Simulation summary

| formula | symmetry | functional | net magnetic moment μ [μB per atom] |
|---|---|---|---|
| Ca3LuCu | Cmcm | DFT (r2SCAN) | 0.00 |
| Tl2PbHfS4 | P2/m | r2SCAN+rVV10 | 0.00 |